Computed values

Formula	Space group	Functional	Result
La2Ni3AuGe4	P-4m2	DFT (r2SCAN)	unscreened plasma energy of free electrons 4.54 eV; least unscreened plasma energy over polarisations 3.80 eV; lowest plasmon 15.06 eV; sunlight absorbed by an opaque piece 45 %; daylight through a 10 nm film 31 %; width of hyperbolic range 0.00 eV
indium(I) selenide	#141	r2SCAN+rVV10	unscreened plasma energy of free electrons 2.97 eV; least unscreened plasma energy over polarisations 2.86 eV; lowest plasmon 13.53 eV; sunlight absorbed by an opaque piece 47 %; daylight through a 10 nm film 19 %; width of hyperbolic range 0.00 eV
Ti2PtGa	P4/mmm	DFT (r2SCAN)	unscreened plasma energy of free electrons 3.51 eV; least unscreened plasma energy over polarisations 2.80 eV; lowest plasmon 13.58 eV; plasmonic quality −ε1/ε2 at 633 nm 0.05; sunlight absorbed by an opaque piece 39 %; daylight through a 10 nm film 24 %
Sn$_{2}$Zn$_{3}$PtRh	#194	DFT (r2SCAN)	unscreened plasma energy of free electrons 5.51 eV; least unscreened plasma energy over polarisations 4.41 eV; lowest plasmon 13.92 eV; plasmonic quality −ε1/ε2 at 633 nm 0.15; sunlight absorbed by an opaque piece 38 %; daylight through a 10 nm film 31 %